Computed values

Task: estimate the GW (G₀W₀@PBEsol) result for AlCd3ScO6 [R3m, no. 160].
Answer: calculated energy band gap 1.85 eV

Task: estimate the r²SCAN result for InCu2 [C2/c, no. 15] (+1.2% biaxial strain in the (010) plane).
Answer: calculated energy band gap 0.00 eV

Q: What does MACE-MPA-0 (machine-learned potential) give for Pt2GeSi [Fm-3m]?
A: The formation energy is -0.15 eV/atom.

Task: estimate the LDA result for VTaC2 [Pmmn, no. 59].
Answer: electronic DOS in a window of about ±0.2 eV centered on the Fermi energy 0.470 states/eV per atom

Task: estimate the GGA-PBEsol result for AlGa4P4Sb [Imm2, no. 44] (remark: doubtful).
Answer: average ε_∞ 11.52 and mean long-wavelength refractive index 3.395

Task: estimate the PET-MAD-S 1.6 (machine-learned potential) result for SnGaMg4 [P4/mmm, no. 123].
Answer: volume per atom 24.1 Å³/atom

Q: What does LDA give for SnCdPb2Te4 [R3m, no. 160]?
A: The volume per atom is 30.2 Å³/atom.

Q: What does MACE-MPA-0 (machine-learned potential) give for HfCa6S8 [Fm-3m, no. 225]?
A: The bulk modulus B is 51 GPa.

Task: estimate the GGA-PBEsol result for Al4Ir5Ge [P4/mmm, no. 123].
Answer: volume per atom 13.6 Å³/atom

Q: What does HSE06 give for NaGeAs [P63mc, no. 186] (on the lattice of NaGeP)?
A: The calculated energy band gap is 1.05 eV.

Q: What does EAM (force field) give for Ta7Pt [I4/mmm]?
A: The lowest optical-branch frequency at the BZ center (negative for an imaginary mode) is 84.03 cm^-1.

Task: estimate the HSE06+D3(BJ) result for AuAgS2 [C2/m, no. 12] (+1% uniaxial strain along [100]) (remark: without LO-TO splitting).
Answer: maximum zone-center phonon frequency (no LO-TO splitting) 350 cm^-1